At the CCSD(T)//ωB97X-D3(BJ) level, the gas-phase dissociative electron attachment e⁻ + OsMe → Os⁻ + CH3 (remark: not checked against measurements) shows a thermochemical threshold energy at 0 K of 1.45 eV.
According to B2GP-PLYP-D3(BJ)//ωB97X-D3(BJ), the dipolar dissociation (DD) channel e⁻ + P(SH)$_{3}$ → [SH]⁻ + [P(SH)$_{2}$]⁺ + e⁻ (gas phase) (remark: not checked against measurements) has a thermochemical threshold energy at 0 K of 7.69 eV.
At the r2SCAN-D4//ωB97X-D3(BJ) level, electron attachment to an isolated C$_{2}$F$_{5}$Br molecule with dissociation into neutral CF$_{2}$Br and the CF$_{3}$⁻ anion (parent molecule: bromopentafluoroethane) (remark: not checked against measurements) shows a thermochemical threshold energy at 0 K of 2.06 eV.
According to r2SCAN-D4//ωB97X-D3(BJ), the dissociation of an isolated CoF(NH$_{2}$) molecule into Co(NH$_{2}$) and F⁻ upon capture of a free electron (remark: not checked against measurements; an electronic state is unsure) has a thermochemical threshold energy at 0 K of 2.22 eV.
At the PBE0-D3(BJ)//ωB97X-D3(BJ) level, the gas-phase dissociative electron attachment e⁻ + nOctSH → CH2CH2CH2CH2CH2CH2SH⁻ (rearranged) + C2H5 (parent molecule: 1-octanethiol) (remark: not checked against measurements) shows a thermochemical threshold energy at 0 K of 1.17 eV.
According to ωB97M-V//ωB97X-D3(BJ), dissociative electron ionisation of an isolated SeH(SH) molecule into SeH⁺, neutral SH and 2 outgoing electrons (remark: not checked against measurements) has a thermochemical threshold energy at 0 K of 12.09 eV.
According to B2GP-PLYP-D3(BJ)//ωB97X-D3(BJ), the gas-phase electron-impact dissociative ionization e + MoBr2(CO)3 → MoBr(CO)3⁺ + Br + 2e (remark: not checked against measurements; a ground state's spin is unsure) has a thermochemical threshold energy at 0 K of 11.07 eV.
According to B2GP-PLYP-D3(BJ)//ωB97X-D3(BJ), the gas-phase dissociative ionization e⁻ + CoH(CO)2 → Co(CO)2⁺ + H + 2 e⁻ (remark: not checked against measurements) has a thermochemical threshold energy at 0 K of 8.99 eV.
At the B2GP-PLYP-D3(BJ)//ωB97X-D3(BJ) level, the gas-phase electron-impact dissociative ionization e + SbF$_{3}$ → SbF$_{2}$⁺ + F + 2e (remark: not checked against measurements) shows a thermochemical threshold energy at 0 K of 13.56 eV.
At the ωB97M-V//ωB97X-D3(BJ) level, the gas-phase dissociative ionization e⁻ + GeMe3Br → GeMe3⁺ + Br + 2 e⁻ (remark: not checked against measurements) shows a thermochemical threshold energy at 0 K of 10.05 eV.
At the ωB97M-V//ωB97X-D3(BJ) level, the gas-phase dissociative electron attachment e⁻ + SnCl3(acac) → SnCl2(acac) + Cl⁻ (acac: acetylacetonato) (remark: not checked against measurements) shows a thermochemical threshold energy at 0 K of -0.08 eV.
According to B2GP-PLYP-D3(BJ)//ωB97X-D3(BJ), the gas-phase EI fragmentation pathway SrH$_{2}$ + e⁻ → SrH + H⁺ + 2e⁻ (remark: not checked against measurements) has a thermochemical threshold energy at 0 K of 15.83 eV.
At the r2SCAN-D4//ωB97X-D3(BJ) level, the dissociation of an isolated Re(O)H molecule into ReO and H⁻ upon capture of a free electron (remark: not checked against measurements; a ground state's spin is unsure; lacks the spin-orbit correction) shows a thermochemical threshold energy at 0 K of 2.56 eV.
According to r2SCAN-D4//ωB97X-D3(BJ), the dissociative attachment process e + ReCl$_{2}$ → Cl + ReCl⁻ in the gas phase (remark: not checked against measurements) has a thermochemical threshold energy at 0 K of 3.18 eV.
At the PBE0-D3(BJ)//ωB97X-D3(BJ) level, the gas-phase ion-pair formation e⁻ + SiFCl2Br → SiCl2Br⁺ + F⁻ + e⁻ (remark: not checked against measurements) shows a thermochemical threshold energy at 0 K of 10.89 eV.
According to ωB97M-V//ωB97X-D3(BJ), the gas-phase dissociative electron attachment e⁻ + TaCl3(OMe) → TaCl3 + OCH3⁻ (remark: not checked against measurements; a ground state's spin is unsure; spin-contaminated) has a thermochemical threshold energy at 0 K of 2.93 eV.
According to B2GP-PLYP-D3(BJ)//ωB97X-D3(BJ), the gas-phase dissociative ionization e⁻ + As(NH2)2 → As(NH2) + NH2⁺ + 2 e⁻ (remark: not checked against measurements; a ground state's spin is unsure) has a thermochemical threshold energy at 0 K of 13.87 eV.
According to ωB97M-V//ωB97X-D3(BJ), the gas-phase dissociative electron attachment e⁻ + Ge(vinyl)2 → Ge(vinyl)⁻ + C2H3 (remark: not checked against measurements) has a thermochemical threshold energy at 0 K of 2.25 eV.
According to ωB97M-V//ωB97X-D3(BJ), the gas-phase dissociative ionization e⁻ + Ge(CH2Ph)Cl3 → Ge(CH2Ph)Cl2⁺ + Cl + 2 e⁻ (remark: not checked against measurements) has a thermochemical threshold energy at 0 K of 11.29 eV.
At the CCSD(T)//ωB97X-D3(BJ) level, the gas-phase electron-impact dissociative ionization RuH$_{2}$(CO)$_{2}$ + e⁻ → RuH$_{2}$(CO)⁺ (rearranged) + CO + 2e⁻ (remark: not checked against measurements; a ground state's spin is unsure) shows a thermochemical threshold energy at 0 K of 9.92 eV.
At the PBE0-D3(BJ)//ωB97X-D3(BJ) level, electron attachment to an isolated Fe(CO)(NO)$_{2}$ molecule with dissociation into neutral Fe(CO)(NO) and the NO⁻ anion (remark: not checked against measurements) shows a thermochemical threshold energy at 0 K of 1.88 eV.
According to r2SCAN-D4//ωB97X-D3(BJ), the gas-phase dissociative ionization e⁻ + GaCl2(OtBu) → GaCl2 + OtBu⁺ (rearranged) + 2 e⁻ (remark: not checked against measurements) has a thermochemical threshold energy at 0 K of 9.46 eV.
At the ωB97M-V//ωB97X-D3(BJ) level, the gas-phase dissociative ionization e⁻ + Co(CO)(NO)(SMe2) → Co(NO)(SMe2)⁺ + CO + 2 e⁻ (remark: not checked against measurements; far from the other functionals; spin-contaminated; a ground state's spin is unsure) shows a thermochemical threshold energy at 0 K of 7.35 eV.
At the r2SCAN-D4//ωB97X-D3(BJ) level, the electron-induced fragmentation of gas-phase CaH into H⁺, a neutral calcium atom and 2 outgoing electrons (remark: not checked against measurements) shows a thermochemical threshold energy at 0 K of 15.66 eV.
At the B2GP-PLYP-D3(BJ)//ωB97X-D3(BJ) level, the gas-phase dissociative electron attachment e⁻ + GaCl2(StBu) → GaCl2 + StBu⁻ (remark: not checked against measurements) shows a thermochemical threshold energy at 0 K of 1.42 eV.
According to B2GP-PLYP-D3(BJ)//ωB97X-D3(BJ), the gas-phase dissociative ionization e⁻ + BH2Et → BHEt⁺ + H + 2 e⁻ (remark: not checked against measurements) has a thermochemical threshold energy at 0 K of 11.16 eV.
At the PBE0-D3(BJ)//ωB97X-D3(BJ) level, the gas-phase electron-impact dissociative ionization e + AlHI → AlI⁺ + H + 2e (remark: not checked against measurements) shows a thermochemical threshold energy at 0 K of 10.23 eV.
At the PBE0-D3(BJ)//ωB97X-D3(BJ) level, dissociative electron attachment to gas-phase Co(CO)(NO)(N2) producing Co(NO)(N2)⁻ and CO (remark: not checked against measurements) shows a thermochemical threshold energy at 0 K of 0.19 eV.
According to PBE0-D3(BJ)//ωB97X-D3(BJ), the gas-phase dissociative ionization e⁻ + C2F5COF → CF3CFCFO + F⁺ + 2 e⁻ (parent molecule: pentafluoropropionyl fluoride) has a thermochemical threshold energy at 0 K of 21.81 eV.
According to ωB97M-V//ωB97X-D3(BJ), the gas-phase electron-impact dissociative ionization e + CoS$_{2}$ → CoS⁺ + S + 2e (remark: not checked against measurements; a ground state's spin is unsure) has a thermochemical threshold energy at 0 K of 10.92 eV.
According to r2SCAN-D4//ωB97X-D3(BJ), the gas-phase dissociative ionization e⁻ + BCl2(OEt) → BCl2⁺ + OEt + 2 e⁻ (remark: not checked against measurements; a structure keeps a stray imaginary mode) has a thermochemical threshold energy at 0 K of 12.91 eV.
At the r2SCAN-D4//ωB97X-D3(BJ) level, the gas-phase dissociative electron attachment e⁻ + TMDSO → (CH3)2SiHOSi(CH3)2⁻ + H (parent molecule: 1,1,3,3-tetramethyldisiloxane) (remark: not checked against measurements) shows a thermochemical threshold energy at 0 K of 2.91 eV.